Relaxed structures from a DFT study of interstitial Ni at the threading edge (a-type) dislocation in GaN (P63mc)

They can include metastable forms and reference structures, such as a clean host or a free molecule. Learned potentials proposed many of the starting structures, and made any amorphous part.

The defect in the dipole's cell (Ga340N340Ni, charge -2), relaxed in r2SCAN:
681
Lattice="27.1054 0 -0.0001 1.511 27.6512 -0.0001 0 0 10.3674" pbc="T T T"
Ga 19.539 1.517 0.003
Ga 16.219 1.569 0.001
Ga 22.877 1.597 0.003
Ga 12.842 1.746 0.001
Ga 26.274 1.78 0.006
Ga 9.441 1.943 0.002
Ga 2.575 1.955 0.005
Ga 6.009 2.131 0.001
Ga 17.898 4.27 0.001
Ga 21.171 4.27 0.002
Ga 14.614 4.358 -0.001
Ga 24.473 4.361 0.001
Ga 0.722 4.529 -0.001
Ga 4.131 4.748 0.006
Ga 7.878 4.748 0.005
Ga 19.53 7.008 0
Ga 22.721 7.043 0
Ga 16.346 7.058 -0.001
Ga 25.909 7.163 -0.001
Ga 1.945 7.369 0.001
Ga 10.049 7.383 0
Ga 17.979 9.802 -0.001
Ga 14.91 9.917 0.001
Ga 24.158 9.875 0.001
Ga 11.895 10.105 0.003
Ga 27.185 10.066 0.003
Ga 3.008 10.383 0.001
Ga 8.967 10.4 0.001
Ga 1.434 13.066 0.002
Ga 10.518 13.103 0.003
Ga 4.444 13.264 0.004
Ga 7.508 13.275 0.005
Ga 12.058 15.838 0
Ga 26.971 15.781 -0.001
Ga 2.888 15.973 0.005
Ga 5.959 16.048 0.006
Ga 9.032 16 0.006
Ga 1.284 18.688 0.004
Ga 10.589 18.734 0.004
Ga 4.379 18.793 0.007
Ga 7.492 18.808 0.006
Ga 18.309 20.964 0.004
Ga 12.241 21.447 0.001
Ga 26.644 21.365 0.003
Ga 2.712 21.5 0.005
Ga 9.085 21.543 0.004
Ga 5.902 21.562 0.005
Ga 21.33 23.482 0.017
Ga 24.757 23.983 0.017
Ga 28.045 24.136 0.007
Ga 10.793 24.234 0
Ga 4.237 24.261 0.005
Ga 7.515 24.295 0.003
Ga 19.399 26.397 0.001
Ga 22.758 26.455 0.002
Ga 26.198 26.708 0.009
Ga 12.561 26.836 0.001
Ga 2.48 26.871 0.006
Ga 5.855 27.01 0.003
Ga 9.186 27 0.002
N 17.979 9.808 1.944
N 21.077 9.787 1.943
N 14.906 9.93 1.948
N 24.166 9.876 1.945
N 11.877 10.12 1.948
N 27.207 10.071 1.946
N 3.035 10.382 1.929
N 8.943 10.403 1.93
N 5.989 10.646 1.907
N 19.521 12.565 1.927
N 22.566 12.605 1.929
N 16.492 12.681 1.937
N 25.572 12.8 1.938
N 13.498 12.886 1.944
N 1.432 13.074 1.94
N 10.525 13.115 1.942
N 4.434 13.29 1.935
N 7.522 13.303 1.936
N 21.025 15.317 1.893
N 18.024 15.407 1.917
N 24.01 15.511 1.922
N 15.057 15.649 1.935
N 26.972 15.794 1.94
N 12.068 15.856 1.942
N 2.883 15.989 1.944
N 9.046 16.017 1.945
N 5.963 16.061 1.945
N 19.546 18.099 1.871
N 22.467 18.184 1.872
N 16.642 18.4 1.914
N 25.374 18.519 1.934
N 13.646 18.6 1.939
N 1.294 18.701 1.946
N 10.598 18.746 1.947
N 18.457 21.114 1.942
N 23.535 21.208 1.949
N 15.405 21.288 1.95
N 19.539 1.515 1.97
N 16.211 1.565 1.969
N 22.881 1.581 1.971
N 12.833 1.732 1.967
N 26.279 1.751 1.97
N 2.582 1.931 1.972
N 9.434 1.924 1.97
N 6.009 2.099 1.978
N 17.896 4.264 1.964
N 21.175 4.261 1.964
N 24.484 4.347 1.965
N 14.603 4.353 1.965
N 0.745 4.515 1.968
N 11.257 4.521 1.968
N 4.18 4.721 1.977
N 7.83 4.724 1.977
N 19.531 7.005 1.956
N 22.737 7.038 1.956
N 16.332 7.059 1.957
N 13.13 7.191 1.959
N 25.958 7.16 1.958
N 2.096 7.376 1.957
N 9.899 7.396 1.958
N 5.213 7.799 1.957
N 6.782 7.802 1.958
N 4.384 18.801 1.95
N 7.499 18.816 1.95
N 12.264 21.446 1.953
N 26.636 21.362 1.959
N 2.711 21.496 1.958
N 9.093 21.54 1.956
N 5.905 21.558 1.958
N 21.113 23.648 2.029
N 17.492 23.862 1.956
N 24.656 23.935 1.986
N 14.111 24.059 1.958
N 28.019 24.109 1.968
N 4.23 24.243 1.965
N 10.797 24.216 1.961
N 7.515 24.28 1.964
N 19.371 26.43 1.974
N 22.759 26.46 1.976
N 15.947 26.618 1.964
N 26.194 26.667 1.973
N 2.48 26.841 1.969
N 12.556 26.813 1.965
N 5.852 26.986 1.97
N 9.188 26.977 1.969
Ga 19.881 19.949 2.379
Ga 22.127 20.029 2.419
Ga 21.032 17.132 2.533
Ga 19.17 22.87 2.535
Ga 17.871 0.634 2.592
Ga 21.217 0.656 2.597
Ga 14.491 0.8 2.594
Ga 24.613 0.841 2.601
Ga 0.91 1.02 2.6
Ga 11.098 0.996 2.596
Ga 4.323 1.185 2.596
Ga 7.692 1.177 2.594
Ga 16.236 3.411 2.594
Ga 19.535 3.36 2.596
Ga 22.843 3.422 2.596
Ga 12.899 3.569 2.595
Ga 26.199 3.582 2.598
Ga 2.494 3.767 2.602
Ga 9.512 3.763 2.6
Ga 6.006 3.974 2.602
Ga 17.92 6.107 2.595
Ga 21.142 6.103 2.595
Ga 14.699 6.196 2.594
Ga 24.377 6.186 2.595
Ga 0.531 6.349 2.596
Ga 11.46 6.36 2.595
Ga 3.818 6.541 2.598
Ga 8.181 6.547 2.598
Ga 19.525 8.847 2.593
Ga 16.409 8.902 2.595
Ga 22.649 8.879 2.594
Ga 13.327 9.035 2.598
Ga 25.751 8.999 2.597
Ga 1.693 9.202 2.601
Ga 10.291 9.229 2.601
Ga 4.607 9.556 2.596
Ga 7.376 9.563 2.596
Ga 17.981 11.646 2.588
Ga 21.055 11.624 2.586
Ga 24.12 11.715 2.59
Ga 14.941 11.777 2.593
Ga 27.137 11.918 2.594
Ga 11.939 11.974 2.595
Ga 2.998 12.204 2.597
Ga 8.966 12.226 2.597
Ga 5.981 12.402 2.598
Ga 19.511 14.394 2.572
Ga 22.561 14.435 2.574
Ga 16.487 14.521 2.584
Ga 25.56 14.641 2.586
Ga 13.507 14.738 2.589
Ga 1.425 14.908 2.595
Ga 10.515 14.95 2.595
Ga 4.437 15.096 2.599
Ga 7.497 15.109 2.599
Ga 18.037 17.241 2.553
Ga 23.984 17.347 2.564
Ga 15.097 17.5 2.581
Ga 26.93 17.635 2.591
Ga 12.088 17.697 2.591
Ga 2.858 17.814 2.598
Ga 9.036 17.843 2.597
Ga 5.945 17.884 2.599
Ga 16.888 20.218 2.598
Ga 25.119 20.336 2.6
Ga 13.798 20.433 2.591
Ga 1.148 20.526 2.597
Ga 4.32 20.629 2.597
Ga 7.496 20.645 2.596
Ga 10.66 20.577 2.594
Ga 22.974 22.953 2.604
Ga 15.745 23.098 2.576
Ga 26.378 23.174 2.598
Ga 2.598 23.323 2.596
Ga 12.42 23.273 2.587
Ga 5.879 23.39 2.595
Ga 9.143 23.373 2.592
Ga 21.071 25.515 2.596
Ga 17.616 25.683 2.585
Ga 24.52 25.748 2.604
Ga 14.212 25.884 2.59
Ga 27.924 25.932 2.599
Ga 4.191 26.078 2.596
Ga 7.518 26.12 2.594
Ga 10.843 26.053 2.592
N 17.923 6.113 4.549
N 21.136 6.11 4.549
N 14.72 6.199 4.548
N 24.354 6.19 4.548
N 0.45 6.338 4.545
N 11.54 6.35 4.545
N 3.56 6.499 4.527
N 8.439 6.506 4.527
N 19.521 8.838 4.538
N 16.408 8.891 4.539
N 22.644 8.869 4.538
N 13.341 9.021 4.54
N 25.738 8.983 4.538
N 1.656 9.18 4.536
N 10.33 9.206 4.537
N 4.534 9.54 4.508
N 7.449 9.547 4.508
N 17.969 11.623 4.528
N 21.055 11.601 4.526
N 24.133 11.69 4.529
N 14.931 11.759 4.534
N 27.145 11.897 4.535
N 11.932 11.953 4.538
N 2.995 12.196 4.528
N 8.97 12.218 4.529
N 5.981 12.365 4.518
N 19.498 14.352 4.505
N 22.581 14.39 4.508
N 16.478 14.505 4.521
N 25.575 14.62 4.525
N 13.495 14.717 4.533
N 1.436 14.894 4.534
N 10.506 14.936 4.536
N 4.445 15.078 4.533
N 7.489 15.09 4.534
N 21.043 17.03 4.453
N 18.059 17.228 4.48
N 23.976 17.325 4.499
N 15.111 17.484 4.526
N 26.922 17.62 4.534
N 12.09 17.683 4.537
N 2.857 17.803 4.54
N 9.031 17.831 4.541
N 5.943 17.875 4.541
N 20.222 19.858 4.464
N 21.798 19.904 4.477
N 17.059 20.211 4.531
N 13.854 20.427 4.544
N 7.496 20.646 4.549
N 10.675 20.574 4.547
N 19.205 22.923 4.521
N 15.763 23.112 4.543
N 17.863 0.676 4.563
N 21.219 0.694 4.566
N 14.485 0.833 4.559
N 24.611 0.869 4.564
N 0.909 1.048 4.563
N 11.096 1.023 4.56
N 4.328 1.218 4.566
N 7.686 1.209 4.565
N 16.233 3.434 4.557
N 19.534 3.383 4.558
N 22.843 3.445 4.558
N 12.903 3.588 4.557
N 26.191 3.601 4.559
N 2.481 3.78 4.566
N 9.523 3.776 4.565
N 6.005 4.034 4.577
N 24.967 20.32 4.551
N 28.207 20.524 4.551
N 4.307 20.63 4.55
N 22.915 22.979 4.571
N 26.354 23.185 4.56
N 2.59 23.337 4.557
N 12.424 23.285 4.55
N 5.877 23.402 4.555
N 9.143 23.383 4.553
N 21.057 25.581 4.578
N 17.614 25.721 4.555
N 24.507 25.775 4.568
N 14.21 25.91 4.555
N 27.919 25.958 4.562
N 4.194 26.104 4.561
N 7.517 26.14 4.558
N 10.837 26.077 4.558
Ga 4.883 7.719 5.093
Ga 7.11 7.722 5.092
Ga 19.633 18.1 5.123
Ga 18.822 21.083 5.127
Ga 19.537 1.531 5.188
Ga 16.21 1.585 5.186
Ga 22.875 1.599 5.19
Ga 12.839 1.749 5.186
Ga 26.266 1.768 5.19
Ga 2.571 1.949 5.189
Ga 9.441 1.94 5.186
Ga 6.008 2.127 5.184
Ga 17.897 4.275 5.185
Ga 21.172 4.273 5.186
Ga 14.611 4.364 5.183
Ga 24.473 4.36 5.185
Ga 0.719 4.524 5.183
Ga 11.279 4.529 5.181
Ga 4.13 4.745 5.19
Ga 7.878 4.747 5.189
Ga 19.53 7.009 5.184
Ga 22.722 7.042 5.183
Ga 16.345 7.061 5.183
Ga 13.177 7.19 5.182
Ga 25.91 7.161 5.183
Ga 1.945 7.367 5.185
Ga 10.049 7.386 5.184
Ga 17.977 9.804 5.183
Ga 21.074 9.784 5.182
Ga 14.913 9.926 5.185
Ga 24.16 9.87 5.185
Ga 11.896 10.11 5.187
Ga 27.186 10.065 5.187
Ga 3.008 10.383 5.184
Ga 8.968 10.402 5.185
Ga 5.988 10.571 5.174
Ga 19.516 12.556 5.176
Ga 22.571 12.593 5.178
Ga 16.492 12.68 5.178
Ga 25.574 12.794 5.182
Ga 13.495 12.874 5.183
Ga 1.434 13.069 5.186
Ga 10.521 13.107 5.187
Ga 4.444 13.265 5.188
Ga 7.509 13.277 5.188
Ga 21.028 15.289 5.165
Ga 18.041 15.42 5.164
Ga 24 15.511 5.172
Ga 15.063 15.64 5.177
Ga 12.067 15.844 5.185
Ga 26.968 15.784 5.183
Ga 2.886 15.976 5.19
Ga 5.96 16.05 5.19
Ga 9.037 16.002 5.19
Ga 22.391 18.165 5.166
Ga 16.708 18.386 5.174
Ga 25.319 18.496 5.186
Ga 13.678 18.584 5.183
Ga 1.268 18.689 5.191
Ga 10.607 18.734 5.188
Ga 4.374 18.794 5.191
Ga 7.497 18.809 5.19
Ga 23.205 21.143 5.183
Ga 15.538 21.268 5.172
Ga 26.522 21.346 5.186
Ga 12.313 21.438 5.181
Ga 2.67 21.495 5.188
Ga 9.106 21.539 5.186
Ga 5.895 21.559 5.188
Ga 21.052 23.682 5.185
Ga 17.533 23.861 5.172
Ga 24.59 23.923 5.19
Ga 14.141 24.062 5.179
Ga 27.984 24.114 5.189
Ga 10.808 24.224 5.183
Ga 4.218 24.253 5.188
Ga 7.514 24.289 5.186
Ga 19.368 26.46 5.192
Ga 22.742 26.48 5.2
Ga 15.96 26.634 5.186
Ga 26.169 26.677 5.194
Ga 12.565 26.829 5.185
Ga 2.466 26.858 5.19
Ga 5.851 27.004 5.187
Ga 9.187 26.994 5.185
N 19.538 18.065 7.019
N 18.499 21.103 7.013
N 17.896 4.263 7.148
N 21.174 4.26 7.148
N 24.483 4.345 7.15
N 14.603 4.352 7.149
N 19.531 7.004 7.14
N 22.736 7.037 7.14
N 16.333 7.058 7.141
N 13.13 7.19 7.143
N 25.957 7.159 7.142
N 2.095 7.376 7.141
N 9.899 7.396 7.141
N 5.213 7.799 7.141
N 6.782 7.801 7.141
N 17.979 9.806 7.128
N 21.077 9.786 7.127
N 14.905 9.93 7.131
N 24.167 9.875 7.129
N 11.877 10.12 7.132
N 27.207 10.07 7.13
N 3.035 10.382 7.113
N 8.943 10.403 7.114
N 5.989 10.646 7.091
N 19.52 12.562 7.112
N 22.566 12.602 7.114
N 16.491 12.678 7.118
N 25.573 12.799 7.122
N 13.497 12.886 7.127
N 1.431 13.074 7.124
N 10.525 13.115 7.125
N 4.434 13.291 7.119
N 7.522 13.303 7.119
N 21.026 15.31 7.088
N 18.022 15.401 7.093
N 24.01 15.509 7.106
N 15.057 15.649 7.118
N 26.971 15.794 7.123
N 12.068 15.857 7.126
N 2.883 15.99 7.127
N 9.045 16.018 7.128
N 5.963 16.062 7.129
N 22.464 18.182 7.076
N 16.647 18.397 7.104
N 25.368 18.513 7.118
N 13.648 18.599 7.122
N 1.291 18.7 7.13
N 10.598 18.746 7.13
N 4.383 18.8 7.133
N 7.499 18.815 7.133
N 23.472 21.179 7.095
N 15.418 21.288 7.108
N 12.269 21.445 7.128
N 26.618 21.359 7.127
N 2.705 21.494 7.137
N 9.094 21.539 7.136
N 5.903 21.557 7.139
N 17.48 23.855 7.13
N 24.643 23.921 7.138
N 14.109 24.057 7.137
N 28.014 24.106 7.144
N 4.228 24.241 7.146
N 10.796 24.216 7.143
N 7.514 24.28 7.146
N 12.556 26.812 7.148
N 19.537 1.511 7.154
N 16.211 1.564 7.154
N 22.877 1.575 7.156
N 12.833 1.732 7.151
N 26.277 1.748 7.153
N 2.581 1.93 7.155
N 9.433 1.924 7.154
N 6.009 2.099 7.161
N 0.744 4.514 7.152
N 11.257 4.521 7.152
N 4.18 4.721 7.16
N 7.83 4.724 7.16
N 21.052 23.607 7.155
N 19.365 26.425 7.165
N 22.749 26.443 7.169
N 15.946 26.617 7.151
N 26.19 26.659 7.154
N 2.479 26.839 7.151
N 5.851 26.986 7.153
N 9.188 26.977 7.152
Ga 21.023 17.131 7.729
Ga 19.812 19.888 7.697
Ga 16.908 20.229 7.745
Ga 17.872 0.627 7.785
Ga 21.212 0.645 7.785
Ga 14.491 0.798 7.779
Ga 24.611 0.836 7.782
Ga 0.91 1.019 7.782
Ga 11.098 0.995 7.779
Ga 4.323 1.185 7.779
Ga 7.692 1.177 7.777
Ga 16.237 3.409 7.78
Ga 19.534 3.356 7.781
Ga 22.842 3.418 7.781
Ga 12.899 3.569 7.779
Ga 26.198 3.58 7.781
Ga 2.494 3.766 7.785
Ga 9.512 3.763 7.784
Ga 6.006 3.974 7.785
Ga 17.92 6.106 7.778
Ga 21.142 6.102 7.779
Ga 14.699 6.195 7.778
Ga 24.377 6.185 7.779
Ga 0.531 6.348 7.779
Ga 11.459 6.36 7.778
Ga 3.818 6.541 7.782
Ga 8.181 6.547 7.781
Ga 19.525 8.846 7.777
Ga 16.408 8.902 7.779
Ga 22.649 8.878 7.778
Ga 13.327 9.035 7.781
Ga 25.752 8.998 7.782
Ga 1.694 9.202 7.785
Ga 10.291 9.229 7.784
Ga 4.607 9.556 7.779
Ga 7.376 9.563 7.779
Ga 17.98 11.645 7.772
Ga 21.055 11.623 7.771
Ga 24.121 11.714 7.775
Ga 14.94 11.775 7.775
Ga 27.137 11.917 7.778
Ga 11.938 11.974 7.778
Ga 2.998 12.204 7.781
Ga 8.966 12.226 7.781
Ga 5.981 12.402 7.782
Ga 19.506 14.391 7.758
Ga 22.564 14.432 7.763
Ga 16.485 14.517 7.765
Ga 25.561 14.641 7.772
Ga 13.506 14.738 7.773
Ga 1.425 14.908 7.778
Ga 10.515 14.95 7.779
Ga 4.437 15.096 7.783
Ga 7.496 15.109 7.783
Ga 18.037 17.232 7.753
Ga 23.98 17.345 7.768
Ga 15.095 17.5 7.766
Ga 26.927 17.634 7.778
Ga 12.088 17.698 7.776
Ga 2.857 17.814 7.782
Ga 9.035 17.843 7.78
Ga 5.944 17.884 7.782
Ga 22.084 20.034 7.76
Ga 25.098 20.337 7.765
Ga 13.805 20.436 7.762
Ga 1.139 20.527 7.772
Ga 4.317 20.629 7.777
Ga 7.496 20.646 7.777
Ga 10.662 20.578 7.772
Ga 19.111 22.796 7.78
Ga 22.996 22.93 7.804
Ga 15.736 23.093 7.761
Ga 26.378 23.172 7.772
Ga 2.597 23.322 7.775
Ga 12.417 23.272 7.768
Ga 5.879 23.39 7.776
Ga 9.142 23.372 7.774
Ga 21.056 25.471 7.8
Ga 17.613 25.668 7.774
Ga 24.521 25.733 7.785
Ga 14.211 25.882 7.772
Ga 27.923 25.93 7.78
Ga 4.191 26.077 7.778
Ga 7.518 26.12 7.777
Ga 10.842 26.053 7.774
N 21.027 17.096 9.65
N 19.467 19.759 9.571
N 14.489 0.825 9.743
N 24.624 0.891 9.744
N 11.095 1.028 9.743
N 0.916 1.058 9.746
N 4.33 1.223 9.749
N 7.685 1.213 9.748
N 16.237 3.423 9.742
N 19.533 3.374 9.742
N 22.842 3.444 9.742
N 12.905 3.585 9.741
N 26.195 3.61 9.741
N 2.483 3.785 9.749
N 9.523 3.778 9.748
N 17.924 6.109 9.733
N 21.136 6.108 9.733
N 14.722 6.194 9.732
N 24.353 6.191 9.732
N 0.45 6.343 9.729
N 11.54 6.347 9.729
N 3.56 6.501 9.71
N 8.439 6.506 9.71
N 19.522 8.837 9.722
N 16.409 8.888 9.723
N 22.644 8.87 9.722
N 13.339 9.014 9.723
N 25.736 8.985 9.722
N 1.655 9.182 9.72
N 10.328 9.203 9.721
N 4.534 9.54 9.692
N 7.448 9.546 9.692
N 17.971 11.622 9.712
N 21.057 11.604 9.71
N 14.924 11.746 9.717
N 24.129 11.696 9.714
N 11.926 11.946 9.721
N 27.142 11.899 9.719
N 2.995 12.194 9.712
N 8.967 12.215 9.713
N 5.98 12.363 9.701
N 19.5 14.36 9.691
N 22.576 14.408 9.694
N 16.453 14.472 9.702
N 25.569 14.627 9.712
N 13.477 14.7 9.716
N 1.438 14.889 9.717
N 10.497 14.93 9.719
N 4.445 15.074 9.716
N 7.486 15.087 9.717
N 17.979 17.156 9.676
N 15.044 17.446 9.706
N 23.969 17.352 9.696
N 26.941 17.609 9.718
N 12.06 17.674 9.72
N 2.868 17.797 9.723
N 9.02 17.827 9.723
N 5.943 17.871 9.724
N 22.195 20.101 9.715
N 16.691 20.162 9.682
N 25.181 20.329 9.713
N 13.724 20.421 9.716
N 1.178 20.521 9.727
N 4.329 20.627 9.73
N 7.489 20.644 9.73
N 10.63 20.572 9.726
N 18.907 22.678 9.686
N 23.262 23.033 9.73
N 15.683 23.115 9.732
N 26.468 23.203 9.738
N 2.629 23.343 9.738
N 12.394 23.291 9.734
N 5.886 23.405 9.737
N 9.135 23.387 9.736
N 17.615 25.686 9.742
N 24.56 25.818 9.748
N 14.201 25.921 9.737
N 27.942 25.976 9.744
N 4.202 26.111 9.744
N 7.518 26.145 9.742
N 10.833 26.084 9.741
N 17.872 0.641 9.753
N 21.222 0.682 9.751
N 6.006 4.037 9.761
Ni 20.617 21.372 9.83
N 21.098 25.487 9.771
Ga 4.884 7.72 10.277
Ga 7.11 7.721 10.276
Ga 21.027 15.332 10.337
Ga 19.538 18.084 10.314
Ga 16.63 18.348 10.336
Ga 22.38 18.297 10.312
Ga 11.28 4.527 10.365
Ga 13.177 7.185 10.366
Ga 21.074 9.786 10.366
Ga 5.988 10.57 10.358
Ga 19.519 12.561 10.358
Ga 22.568 12.607 10.361
Ga 16.482 12.662 10.364
Ga 25.571 12.8 10.365
Ga 13.489 12.864 10.366
Ga 18.012 15.382 10.352
Ga 23.994 15.537 10.354
Ga 15.044 15.618 10.358
Ga 25.346 18.505 10.36
Ga 13.639 18.58 10.362
Ga 23.527 21.211 10.358
Ga 15.343 21.286 10.364
Ga 17.484 23.82 10.356
Ga 14.103 24.079 10.363
Ga 15.963 26.624 10.366
